First-principles data

gaseous SiCl3N(C(CH3)(NCH(CH3)2))(CH(CH3)2), 10 Pa in 100 Pa N2; unimolecular rate theory on r2SCAN-D4//PBE0-D3(BJ) (remark: the same calculation in ωB97M-V missed its lab check on main-group rates; faster routes may be missing); log10 of the total one-step unimolecular decomposition rate in s⁻¹ (400 °C) -1.5